compound & system & functional & remark & log10(reaction probability per collision from the gas) at 300 °C, site blocking by the layer ignored \\
\hline
Mo(C$_6$H$_6$)$_2$* → Mo(C$_6$H$_6$)* + C$_6$H$_6$* on Mo(110) precovered with 11.4 H atoms/nm² & lateral cell area: 1.75 nm² & harmonic transition-state theory on r2SCAN+rVV10//rev-vdW-DF2 & the same calculation in rev-vdW-DF2 missed its lab check on clean surfaces' barriers; any barrier to entering the layer is left out; DFT didn't follow the whole path; may be too fast, as any rise to the separated fragments isn't counted & 0.0 \\